First-principles data

formula  case  theory  remark  absolute vacuum-level difference between the two surfaces [eV]
a free-standing (010) film of 6 cation layers cut from monoclinic (P21/c) Hf0.5Zr0.5O2  Hf and Zr in alternate planes, with 3 H2O taken up on each face per 27 Å² cell  PBEsol on r2SCAN+rVV10 geometries  not checked against measurements; some molecules are loosely bound and turn easily; sensitive to the arrangement of H  0.06